Computed values

r2SCAN+rVV10 gives a (001)-oriented ferroelectric PbTiO₃ film (P4mm) sandwiched between short-circuited VN(001) electrodes (16 cation planes thick, ending in TiO2 below and PbO above, rock-salt VN strained to fit the film, abrupt single-domain model, polarized toward the top interface, at the interface that the polarization points away from) (remark: not checked against measurements; the electrode is strained by up to 5.3%) an areal density of contacts between oxygen in the film and vanadium in the electrode of 13.3 per nm², a smallest interatomic separation between film-side O and electrode-side V of 1.96 Å, a mean interfacial bond length between film O and electrode V of 1.96 Å, an areal density of contacts between titanium in the film and nitrogen in the electrode of 6.6 per nm², a smallest interatomic separation between film-side Ti and electrode-side N of 2.25 Å and a mean interfacial bond length between film Ti and electrode N of 2.25 Å.